First-principles data

According to hybrid DFT (HSE06), ZrO₂:(Ba,Nb) in the polar Pca2₁ phase, on 3.12% and 6.25% of cation sites respectively (stress-free, one quasi-random Zr29Nb2BaO64 cell) (remark: not checked against measurements) has a mean optical dielectric constant of 4.74.
At the DFT-LDA level, lanthanum-doped tetragonal Hf₀.₅Zr₀.₅O₂ (P42/nmc), 6.25% of cation sites, with O vacancies on 1.56% (compensating) plus 1.56% (uncompensated) of O sites (stress-free, one quasi-random Hf15Zr15La2O62 cell) (remark: not checked against measurements; the tetragonal cell is distorted, and is tetragonal only on average; the cell is held, and may deform if free) shows a mean optical dielectric constant of 5.60.